Simulation summary

| compound | system | functional | remark | result |
|---|---|---|---|---|
| a single W adatom on Cu(100) with Ga in a quarter of its top layer | - | transition-state theory on r2SCAN+rVV10 | not checked against measurements; the adatom is metastable, as it's lower once it enters or rearranges the surface; functionals disagree on its spin; the added element's arrangement is assumed | rate per path of hopping in the easiest direction (25 °C) 4.6 s⁻¹; rate per path of hopping in the easiest direction (100 °C) 1000 s⁻¹; rate per path of hopping in the easiest direction (250 °C) 490000 s⁻¹; rate per path of hopping in the easiest direction (400 °C) 1.5e+07 s⁻¹ |
| reaction SiH3CH3* → CH3* + SiH3* on Si-terminated CoSi2(111) precovered with 2.7 Me-amd per nm² | 1.49 nm² cell, Me-amd: N,N'-dimethylacetamidinate | harmonic transition-state theory on optB88-vdW//rev-vdW-DF2 | the same calculation in rev-vdW-DF2 missed its lab check on clean surfaces' barriers; the layer rearranges into a lower form than its reference; the layer has a lower arrangement that the search missed; counts from the reactant's rearranged layer; the top may be too high, as its layer is in a higher form than the reactant's; the barrier may be too low, as DFT didn't follow the whole path | log10 of the forward rate constant in s⁻¹ (200 °C) -10.2; log10 of the forward rate constant in s⁻¹ (300 °C) -6.1; log10 of the forward rate constant in s⁻¹ (400 °C) -3.3 |